Computed values

Within r2SCAN with HSE06 band edges, O vacancy in FrSc(SeO4)2 (P-3) (site 2d at 1/3 2/3 0.13, in equilibrium with the phases into which the crystal would decompose) (remark: further charges may be stable) is found to have a formation energy with Fermi level in mid gap of 0.21 eV.
Within r2SCAN with HSE06 band edges, an O vacancy in magnesium aluminium oxide spinel (Fd3̄m, cubic) (remark: further charges may be stable) is found to have a unpaired electrons (charge +2) of 0.00, a unpaired electrons (charge +1) of 1 and a unpaired electrons (charge 0) of 0.00.
Within r2SCAN with HSE06 band edges, an interstitial H atom in Ba₂CaF₆ (Immm, orthorhombic) (in the growth regime where the defect forms most readily) is found to have a formation energy with Fermi level in mid gap of 0.71 eV.
Within r2SCAN+rVV10 with HSE06 band edges, an interstitial Cu atom in α-platinic oxide (P6₃mc, hexagonal) (remark: further charges may be stable) is found to have an emission width at 300 K (hole capture at charge 0) of 0.48 eV.
Within r2SCAN with HSE06 band edges, a C substitutional on N in orthorhombic beryllium silicon nitride (site 4a: 0.08 0.62 0.37) is found to have a transition level above valence band (+1/0) of 0.83 eV, a transition level below conduction band (+1/0) of 5.67 eV, a transition level above valence band (0/-1) of 2.23 eV and a transition level below conduction band (0/-1) of 4.27 eV.
Within r2SCAN, a (310) slab of Sr₂DyCu₂GaO₇ (Ima2, orthorhombic) (Cu termination above Ga, from the bulk band edges) (remark: 4f levels left out) is found to have an electron affinity of 3.89 eV.
Within r2SCAN with HSE06 band edges, a F substitutional on O in La₄Si₂O₇Se₃ (I4₁/amd, tetragonal) (crystallographic site 32i, (x, y, z) = (0.12, 0.11, 0.04)) is found to have a transition level above valence band (+1/-1) of 2.57 eV and a transition level below conduction band (+1/-1) of 0.76 eV.
Within r2SCAN, a (112) slab of YPd₂B₂C (yttrium palladium borocarbide) (I4/mmm, tetragonal) (B termination above YPd₂C) is found to have an outer atoms move out from slab middle (B) of -0.21 Å.